First-principles data

According to rev-vdW-DF2, a 2D sheet of Fe2PBr [P4mm, no. 99] (1 layer thick) has a cleaving energy of 0.50 J/m².

According to PBE+D3(BJ), Bi2Sb2Se3S3 [Pm, no. 6] (remark: doubtful: the gap is so narrow that the bands may be inverted) has an electron effective mass m* of 0.27 m_0.